DFT results

InAsS3 (space group C2/m), on the lattice of InSbS3 by sX-LDA -> calculated smallest direct gap 1.398 eV